Simulation summary

O vacancy decorated with 2 H atoms near the amorphous Al2O3/amorphous SiO2 interface, at a depth of 2.6 Å in amorphous Al2O3 from interface 1 | r²SCAN (remark: one site in one model; the passivant doesn't stay bonded at the defect; includes a wider rearrangement of the stack; not checked against measurements) | H binding energy, positive when bound, referenced to 2 separate H_i 2.1 Å into a-Al2O3, E_F at mid-gap of a-Al2O3 2.46 eV